Calculated properties

amorphous In-Ga-Zn-O (In:Ga:Zn = 1:2:1), Ga atom (bonded to 5 O; 3.82 Å from the defect) at interstitial H (charge +1; as a hydroxyl; nearest metals Ga at 2.4 Å, Ga at 2.4 Å, Ga at 2.7 Å, Ga at 2.8 Å and Ga at 3.2 Å) / LAK on r²SCAN geometries (remark: such values missed their lab check; a learned potential made the glass; includes a lasting rearrangement of the glass) / quadrupole coupling C_Q of ⁷¹Ga 16.8 MHz
amorphous Ga-Zn oxide (Ga:Zn = 2:1), Ga atom (bonded to 4 O at 1.79 to 1.88 Å), defect-free, quenched sample 2 / LAK on r²SCAN geometries (remark: such values missed their lab check; a learned potential made the glass) / quadrupole coupling C_Q of ⁷¹Ga 19.2 MHz